Calculations on Ti in place of one Si atom 5.1 Å below the Si-terminated C49-TiSi2(021) surface (axes a < c < b) with rev-vdW-DF2 (remark: this method missed its lab check on pure metals; the real surface would probably be partly covered by its own adatoms) yield a substitutional energy of Ti at the Si site (μ_Ti and μ_Si from the pure solids) of 1.22 eV.

With RPBE on rescaled rev-vdW-DF2 geometries, we obtain for substitutional Sc at a top-layer Al site of the Al-terminated Al3Ta(110) surface (remark: the same calculation in rev-vdW-DF2 missed its lab check on pure metals) a substitutional energy of Sc at the Al site (μ_Sc and μ_Al from the pure solids) of 0.36 eV and a segregation energy E_seg with respect to the same type of site at a depth of 5.3 Å (negative if this site is favoured) of -0.68 eV.

With BEEF-vdW on rescaled rev-vdW-DF2 geometries, we obtain for Sc in place of one Ni atom 2.0 Å below the ferromagnetic Ni(111) surface (remark: the same calculation in rev-vdW-DF2 missed its lab check on pure metals) a formation energy of substitutional Sc on the Ni site, referenced to solid Sc and ferromagnetic solid Ni of -1.28 eV and a segregation energy E_seg with respect to the same type of site at a depth of 4.0 Å (negative if this site is favoured) of -0.26 eV.

With RPBE on r2SCAN geometries, we obtain for K_W in a-W2C (arithmetic mean over sites) (remark: not checked against measurements; a learned potential made the glass) an E_f of the substitutional defect relative to bulk K and bulk W of 4.12 eV.

With r2SCAN+rVV10 on rescaled rev-vdW-DF2 geometries, we obtain for substitutional Ag at a top-layer Sc site of the Sc-terminated ScSi(010) surface (axes c < a < b) (remark: the same calculation in rev-vdW-DF2 missed its lab check on pure metals) a substitutional energy of Ag at the Sc site (μ_Ag and μ_Sc from the pure solids) of 2.13 eV and a segregation energy E_seg with respect to the same type of site at a depth of 4.8 Å (negative if this site is favoured) of -0.63 eV.

Calculations on Pt on Mo's site in amorphous Mo2C (mean over sites) with r²SCAN (remark: not checked against measurements; a learned potential made the glass) yield an E_f of the substitutional defect relative to bulk Pt and bulk Mo of 0.25 eV.

Calculations on Ir in place of one Si atom in the top plane of the Si-terminated tetragonal WSi2(112) surface (Ir relaxes off the site) with r2SCAN+rVV10 on rescaled rev-vdW-DF2 geometries (remark: the same calculation in rev-vdW-DF2 missed its lab check on pure metals; metastable, as the impurity lies over 1 eV lower away from the site) yield a substitutional energy of Ir at the Si site (μ_Ir and μ_Si from the pure solids) of 1.01 eV and a segregation energy E_seg with respect to the same type of site at a depth of 4.4 Å (negative if this site is favoured) of -1.54 eV.

Calculations on Pd in place of one Mo atom 1.7 Å below the Si-terminated hexagonal MoSi2(10-11) surface with BEEF-vdW on rescaled rev-vdW-DF2 geometries (remark: the same calculation in rev-vdW-DF2 missed its lab check on pure metals) yield a substitutional energy of Pd at the Mo site (μ_Pd and μ_Mo from the pure solids) of 0.79 eV and a segregation energy E_seg with respect to the same type of site at a depth of 4.6 Å (negative if this site is favoured) of -0.73 eV.

With RPBE on r2SCAN geometries, we obtain for Ag on Ta's site in amorphous Ta39Al14N47 (mean over sites) (remark: not checked against measurements; a learned potential made the glass) an E_f of the substitutional defect relative to bulk Ag and bulk Ta of 2.49 eV.

With RPBE on r2SCAN geometries, we obtain for B_Ta in a-Ta39Al14N47 (arithmetic mean over sites) (remark: not checked against measurements; a learned potential made the glass) an E_f of the substitutional defect relative to bulk B and bulk Ta of 1.53 eV.

With PBEsol on r2SCAN geometries, we obtain for Zn_Ti in a-Ti35Al15N50 (arithmetic mean over sites) (remark: not checked against measurements; a learned potential made the glass) an E_f of the substitutional defect relative to bulk Zn and bulk Ti of 2.87 eV.

With rev-vdW-DF2, we obtain for Sc in place of one Ru atom 0.7 Å below the Ru(10-10) surface (remark: this method missed its lab check on pure metals) a substitutional energy of Sc at the Ru site (μ_Sc and μ_Ru from the pure solids) of -1.44 eV and a segregation energy E_seg with respect to the same type of site at a depth of 4.6 Å (negative if this site is favoured) of -1.09 eV.

With BEEF-vdW on rescaled rev-vdW-DF2 geometries, we obtain for niobium replacing one host atom in the outermost plane of the rhodium (100) surface (remark: the same calculation in rev-vdW-DF2 missed its lab check on pure metals) a substitutional energy of Nb at the Rh site (μ_Nb and μ_Rh from the pure solids) of -1.23 eV and a segregation energy E_seg with respect to the same type of site at a depth of 3.7 Å (negative if this site is favoured) of 0.43 eV.

With r2SCAN+rVV10 on rescaled rev-vdW-DF2 geometries, we obtain for Zr in place of one Al atom 2.1 Å below the Al/Ni-terminated NiAl(110) surface (remark: the same calculation in rev-vdW-DF2 missed its lab check on pure metals) a substitutional energy of Zr at the Al site (μ_Zr and μ_Al from the pure solids) of 0.98 eV and a segregation energy E_seg with respect to the same type of site at a depth of 4.2 Å (negative if this site is favoured) of -0.27 eV.

Calculations on Sb in place of one Si atom 2.6 Å below the Si/Ti-terminated Ti5Si3(0001) surface with r2SCAN+rVV10 on rescaled rev-vdW-DF2 geometries (remark: the same calculation in rev-vdW-DF2 missed its lab check on pure metals; the slab may have a lower magnetic state) yield a Sb-on-Si defect formation energy E_f (chemical potentials: gas-phase SbH3 − 3/2 H2 for Sb, elemental solid for Si) of -0.43 eV and a segregation energy E_seg with respect to the same type of site at a depth of 5.1 Å (negative if this site is favoured) of -0.02 eV.

Calculations on Pt in place of one Zr atom 4.6 Å below the Si-terminated ZrSi2(021) surface (axes c < a < b, Pt relaxes off the site) with RPBE on rescaled rev-vdW-DF2 geometries (remark: the same calculation in rev-vdW-DF2 missed its lab check on pure metals) yield a substitutional energy of Pt at the Zr site (μ_Pt and μ_Zr from the pure solids) of 2.56 eV.

With rev-vdW-DF2, we obtain for a single Rh-for-Si substitution 1.6 Å under the mixed Ni–Si termination of NiSi(010) (axes chosen so that b < a < c) (remark: this method missed its lab check on pure metals; a host atom moved far off its site) a substitutional energy of Rh at the Si site (μ_Rh and μ_Si from the pure solids) of 0.68 eV and a segregation energy E_seg with respect to the same type of site at a depth of 5.0 Å (negative if this site is favoured) of -1.24 eV.

With RPBE on r2SCAN geometries, we obtain for B_Zr in a-Ru50Zr50 (arithmetic mean over sites) (remark: not checked against measurements; a learned potential made the glass; only 1 site gave a value) an E_f of the substitutional defect relative to bulk B and bulk Zr of 1.77 eV.

Calculations on Bi on Ti's site in amorphous Ti42Si8N50 (mean over sites) with PBEsol on r2SCAN geometries (remark: not checked against measurements; a learned potential made the glass) yield an E_f of the substitutional defect relative to bulk Bi and bulk Ti of 4.88 eV.

Calculations on P_W in a-Ta40W35Si25 (arithmetic mean over sites) with r²SCAN (remark: not checked against measurements; a learned potential made the glass; only 2 sites gave a value) yield an E_f of the substitutional defect relative to bulk P and bulk W of -0.45 eV.

Calculations on Pd on Ir's site in amorphous Ir45Ta55 (mean over sites) with RPBE on r2SCAN geometries (remark: not checked against measurements; a learned potential made the glass; only 2 sites gave a value) yield an E_f of the substitutional defect relative to bulk Pd and bulk Ir of 0.52 eV.

Calculations on one gallium atom incorporated substitutionally on the tantalum sublattice 3.3 Å beneath the epsilon-TaN(10-11) surface terminated by nitrogen with BEEF-vdW on rescaled rev-vdW-DF2 geometries (remark: the same calculation in rev-vdW-DF2 missed its lab check on pure metals) yield a Ga-on-Ta defect formation energy E_f (chemical potentials: gas-phase GaH3 − 3/2 H2 for Ga, elemental solid for Ta) of 1.98 eV.

With r2SCAN+rVV10 on rescaled rev-vdW-DF2 geometries, we obtain for Ir in place of one Ta atom 1.2 Å below the Si-terminated TaSi2(10-12) surface (remark: the same calculation in rev-vdW-DF2 missed its lab check on pure metals) a substitutional energy of Ir at the Ta site (μ_Ir and μ_Ta from the pure solids) of 0.10 eV and a segregation energy E_seg with respect to the same type of site at a depth of 4.2 Å (negative if this site is favoured) of -1.07 eV.

Calculations on Hf in place of one Al atom in the top plane of the Al/Ru-terminated RuAl(110) surface with rev-vdW-DF2 (remark: this method missed its lab check on pure metals) yield a substitutional energy of Hf at the Al site (μ_Hf and μ_Al from the pure solids) of -0.55 eV and a segregation energy E_seg with respect to the same type of site at a depth of 4.2 Å (negative if this site is favoured) of -0.13 eV.

Calculations on the TiN(100) surface with one Ti atom 4.2 Å below it replaced by Rh with RPBE on rescaled rev-vdW-DF2 geometries (remark: the same calculation in rev-vdW-DF2 missed its lab check on pure metals) yield a substitutional energy of Rh at the Ti site (μ_Rh and μ_Ti from the pure solids) of 5.48 eV.

With BEEF-vdW on rescaled rev-vdW-DF2 geometries, we obtain for palladium incorporated substitutionally at one site in the highest atomic plane of the stepped iridium (211) surface (remark: the same calculation in rev-vdW-DF2 missed its lab check on pure metals) a substitutional energy of Pd at the Ir site (μ_Pd and μ_Ir from the pure solids) of -0.61 eV and a segregation energy E_seg with respect to the same type of site at a depth of 4.6 Å (negative if this site is favoured) of -1.12 eV.

With rev-vdW-DF2, we obtain for Sc in place of one Si atom in the top plane of the Si-terminated MnP-type RhSi(011) surface (axes b < a < c) (remark: this method missed its lab check on pure metals) a substitutional energy of Sc at the Si site (μ_Sc and μ_Si from the pure solids) of -0.39 eV and a segregation energy E_seg with respect to the same type of site at a depth of 4.2 Å (negative if this site is favoured) of -1.32 eV.

Calculations on Bi on Ti's site in amorphous Ti38B25N37 (mean over sites) with PBEsol on r2SCAN geometries (remark: not checked against measurements; a learned potential made the glass) yield an E_f of the substitutional defect relative to bulk Bi and bulk Ti of 5.63 eV.

With RPBE on r2SCAN geometries, we obtain for Au on Zr's site in amorphous Zr41Si11N48 (mean over sites) (remark: not checked against measurements; a learned potential made the glass) an E_f of the substitutional defect relative to bulk Au and bulk Zr of 3.43 eV.

Calculations on Au_Ru in a-Ru72B28 (arithmetic mean over sites) with PBEsol on r2SCAN geometries (remark: not checked against measurements; a learned potential made the glass) yield an E_f of the substitutional defect relative to bulk Au and bulk Ru of 1.08 eV.

Calculations on La_Hf in a-Hf41Si11N48 (arithmetic mean over sites) with r²SCAN (remark: not checked against measurements; a learned potential made the glass) yield an E_f of the substitutional defect relative to bulk La and bulk Hf of 0.68 eV.

Calculations on La_Zr in a-ZrB2 (arithmetic mean over sites) with r²SCAN (remark: not checked against measurements; a learned potential made the glass) yield an E_f of the substitutional defect relative to bulk La and bulk Zr of 1.97 eV.